First-principles data

| crystal | space group | theory | remark | result |
|---|---|---|---|---|
| hcp palladium | P6_3/mmc | DFT (r2SCAN) | - | EFG V_zz (Pd) -1.83 ×10²¹ V/m²; electric field gradient asymmetry η at the palladium nucleus 0.00; size of the Pd NMR quadrupolar coupling C_Q 29.2 MHz; highest ν_NQR(Pd) 8.76 MHz |
| ZnPdF5 | C2/c | r2SCAN shifted to the HSE06 gap | - | long-wavelength refractive index 1.91; optical dielectric constant 3.66; 589 nm refractive index 2.13; optical birefringence (λ → ∞) 0.588; optical birefringence at 589 nm 1.009; direct-transition absorption onset at α = 1 × 10⁴ cm⁻¹ 3.01 eV |
| HfTi2Pd4As4 | Pm | DFT (r2SCAN) | - | Pd–As nearest-neighbor distance 2.44 Å; Ti–As nearest-neighbor distance 2.53 Å; Hf–As nearest-neighbor distance 2.70 Å |
| MnRh3 | Cmmm | DFT (r2SCAN) | - | ⟨V_Bader⟩(Mn) 10.2 Å^3; ⟨V_Bader⟩(Rh) 14.9 Å^3 |
| Mg4Rh | I4/m | DFT (r2SCAN) | - | density of states at the Fermi level 0.32 per eV per atom |
| RbAgBrCl | Cmcm | r2SCAN+rVV10 shifted to the HSE06 gap | - | refractive index for 589 nm light polarised parallel to the a-axis 1.83; n_b(589 nm) 1.88; refractive index along the c axis at 589 nm 1.93 |
| Ti10Sb6P | P-31m | DFT (r2SCAN) | metallic, and in good metals electrons carry most of the heat | K/μ 1.83; longitudinal speed of sound 5.70 km s⁻¹; transverse acoustic velocity 3.20 km s⁻¹; mean acoustic wave velocity 3.57 km s⁻¹; characteristic Debye temperature Θ 404 K; minimum phonon thermal conductivity 0.98 W/(m·K) |
| Na5Al(PO4)2F2 | P-3 | DFT (r2SCAN) | - | bulk modulus 75 GPa |